Computed values

Q: What does TM give for monoclinic Ca2W2N5 (calcium tungsten nitride) in #12 (strained +4.5% in shear between [010] and [001])?
A: The density of states N(E) averaged over approximately EF ± 0.2 eV is 0.196 states/eV per atom.

Q: What does rVV10 give for MnRu2PdCo2 in P4mm (remark: not the ground state)?
A: The density of states N(E) averaged over approximately EF ± 0.2 eV is 1.397 states/eV per atom, the spin polarization ratio near the Fermi energy is -3.32 %, the isotropic shear modulus μ (Hill approximation) is 91.51 GPa, the VRH-averaged elastic modulus E is 233.6 GPa, the second-order elastic constant C11 is 294.4 GPa and the second-order elastic constant C12 is 53.62 GPa.

Q: What does PBEsol give for tetragonal SnMoO4 (tin molybdenum oxide) in #109?
A: The mean atomic volume is 12 A^3/atom.

Task: estimate the r²SCAN+rVV10 result for trigonal W2TiMoSe8 (tungsten titanium molybdenum selenide) in #156.
Answer: calculated band-gap energy 0.0 eV

Task: estimate the SCAN result for tetragonal La-Cu-Ga compound LaCu2Ga2 in #129 (remark: doubtful: it includes the strain energy of another functional's geometry).
Answer: formation energy -0.5 eV per atom

Task: estimate the HSE06 result for tetragonal Fe-Ag-Ga compound Fe2AgGa3 in #123 (spin polarization neglected).
Answer: density of states N(E) averaged over approximately EF ± 0.4 eV 0.365 states/eV per atom

Task: estimate the PBEsol result for monoclinic Cs6GaBAs4 in #5.
Answer: electron band mass 0.32 m_0

Q: What does HSE03 give for cubic RbCaH3 (rubidium calcium hydride) in #221 (under biaxial strain of +2.4% in the (001) plane) (remark: doubtful)?
A: The electron band mass is 0.49 m_0.